DFT results

DFT-HSE06 gives CuTa2Sb3 (P-4m2) a density of electronic states g(E) within roughly 0.4 eV on either side of the Fermi level of 0.390 states/eV per atom.
vdW-DF2 gives a neutral H interstitial in VO (P4/nmm) (32-atom cell) (remark: doubtful: the cells may differ in a second way, such as a distortion that only some of them made, so their differences needn't come from the stated change) a density of electronic states g(E) within roughly 0.4 eV on either side of the Fermi level of 0.547 states/eV per atom.
DFT-r2SCAN predicts that an Au dopant on a Cu site in CuNiCoTi (Pmmm, #47) (substituted fraction x = 1/8) has a density of electronic states g(E) within roughly 0.4 eV on either side of the Fermi level of 0.408 states/eV per atom.
DFT-HSE06 predicts that an In dopant on a Mg site in Mg3Sr4 (Cmmm, #65) (substituted fraction x = 1/12) has a density of electronic states g(E) within roughly 0.4 eV on either side of the Fermi level of 0.857 states/eV per atom.
DFT (LDA) gives a Cu dopant on an Ir site (site 2 of 2) in Ir6MoV (P-6m2, #187) (5.56% Cu substitution) a density of electronic states g(E) within roughly 0.4 eV on either side of the Fermi level of 0.594 states/eV per atom.
optB88-vdW predicts that a Ga dopant on a Sn site (next to 1 Ge and 3 Sn) in Sn5Ge7 (P3, #143) (substituted fraction x = 1/15) has a density of electronic states g(E) within roughly 0.4 eV on either side of the Fermi level of 0.141 states/eV per atom.
OFR2 predicts that In2Ca6O (Fm-3m, #225) (remark: doubtful) has a density of electronic states g(E) within roughly 0.4 eV on either side of the Fermi level of 0.692 states/eV per atom.
rev-vdW-DF2 predicts that a N dopant on an O site in anti-CdI2-type dititanium monoxide (25% N substitution) (remark: doubtful: the average over energy may be far from the value at the Fermi level itself, and can even change the other way) has a density of electronic states g(E) within roughly 0.4 eV on either side of the Fermi level of 0.507 states/eV per atom.
r2SCAN+SOC predicts that a Cd dopant on an In site in In2Se (diindium selenide) (P6_3/mmc, #194) (substituted fraction x = 1/16) has a density of electronic states g(E) within roughly 0.4 eV on either side of the Fermi level of 0.212 states/eV per atom.
optB88-vdW gives a Ge dopant on a Sb site (5-fold site) in InRh4Ca2Sb3 (C222, #21) (substituted fraction x = 1/9) a density of electronic states g(E) within roughly 0.4 eV on either side of the Fermi level of 0.588 states/eV per atom.
DFT-PBEsol predicts that a neutral H interstitial in InNi6Sb (P-6m2, #187) (24 atoms per supercell) has a density of electronic states g(E) within roughly 0.4 eV on either side of the Fermi level of 0.796 states/eV per atom.
BEEF-vdW gives BiPd6Y (P4/mmm, #123) a density of electronic states g(E) within roughly 0.4 eV on either side of the Fermi level of 0.458 states/eV per atom.
PBEsol+SOC gives PbSn (I-4m2, #119) a density of electronic states g(E) within roughly 0.4 eV on either side of the Fermi level of 0.549 states/eV per atom and an enthalpy of mixing ΔH_mix with respect to pure I41/amd tin and I41/amd lead of 39.55 meV atom⁻¹.
DFT-PBEsol predicts that a neutral Al-on-Hf antisite defect (next to 3 Al, 12 Mn and 1 Nb) in AlMn8NbHf2 (P3m1, #156) (36 atoms per supercell) has a density of electronic states g(E) within roughly 0.4 eV on either side of the Fermi level of 1.203 states/eV per atom, an electron spin polarization in an energy window around EF of 3.48 %, a net spin magnetization integrated over the cell of 3.044 μ_B and a maximum spin magnetic moment on a single atom of 0.701 μ_B.
r2SCAN+SOC predicts that a La dopant on an Y site (14-fold site) in Ag5AuY6 (P2/m, #10) (substituted fraction x = 1/12) has a density of electronic states g(E) within roughly 0.4 eV on either side of the Fermi level of 0.682 states/eV per atom.
DFT-PBEsol gives PdNiPt2Fe8 (C2/m, #12) a density of electronic states g(E) within roughly 0.4 eV on either side of the Fermi level of 0.994 states/eV per atom, an electron spin polarization in an energy window around EF of -30.34 %, a maximum spin magnetic moment on a single atom of 2.648 μ_B and an enthalpy of mixing ΔH_mix from the Cmmm end members Fe4PtNi and Fe4PtPd of 8.815 meV atom⁻¹.